First-principles data

compound, symmetry, functional, electron band mass [m₀]
RbCrS2, R3m, DFT-r2SCAN, 0.58